Simulation summary

crystal	space group	experimental value	theory	remark	E_f [eV/atom]
SnTi3	Pm-3m	-	MS2	-	-0.3
ordered Si0.1Ge0.9	Imm2	-	PBEsol	-	0.0
In3As2Sb	P3m1	-	PBEsol+D3(BJ)	doubtful: it includes the strain energy of another functional's geometry	-0.1
HfAl2BaO6	Imm2	-	RPBE	doubtful: it includes the strain energy of another functional's geometry	-2.8
TiMoN2	P-6m2	-	LDA	doubtful: it includes the strain energy of another functional's geometry	-1.3
Sn2ZrCo2	I4/mmm	-	r2SCAN	doubtful: it includes the strain energy of another functional's geometry	0.1
PtTe2	P-3m1	formation enthalpy -14 kcal/mol, or -0.202 eV/atom (298 K)	MACE-MPA-0 (machine-learned potential)	doubtful: it includes the strain energy of another functional's geometry	-0.4
SnSi5C6	P3m1	-	PBE	-	0.0